DFT results

compound  symmetry  case  method  remark  result
yttrium carbodiimide (Y₂(CN₂)₃)  #12  holes  HSE06 with spin–orbit coupling  -  300 K Seebeck coefficient when doped to 1e+18 carriers per cubic centimeter 625 uV/K; 300 K Seebeck coefficient when doped to 1e+19 carriers per cubic centimeter 427 uV/K; 300 K Seebeck coefficient when doped to 1e+20 carriers per cubic centimeter 232 uV/K; 300 K Seebeck coefficient when doped to 1e+21 carriers per cubic centimeter 68 uV/K
CrNbS5  P21/m  at 300 K  r2SCAN+rVV10  metallic, and in good metals electrons carry most of the heat; the lattice part leaves out scattering by electrons, so may be too high  intragranular κ_lat along the a axis (grain size 100 nm) 1.6 W/mK; lattice thermal conductivity κ_L of an individual 100 nm crystallite along the b axis 11 W/mK; phonon thermal conductivity in the c direction inside one 100 nm grain 3.4 W/mK
SrP₃  #12  -  r2SCAN meta-GGA  -  vibrational contribution to the free energy at 50 K 43 meV/atom; vibrational contribution to the free energy at 100 K 40 meV/atom; vibrational contribution to the free energy at 200 K 25 meV/atom; vibrational contribution to the free energy at 298 K 1 meV/atom; vibrational contribution to the free energy at 600 K -115 meV/atom; vibrational contribution to the free energy at 1000 K -327 meV/atom
silver tetrafluoroaurate (AgAuF₄)  #140  -  HSE06 hybrid DFT  -  optical dielectric constant 3.14; refraction index 1.77; birefringence magnitude 0.142; R (below E_g) 0.077; electronic contribution to the polarizability 8.77 Å³ per formula unit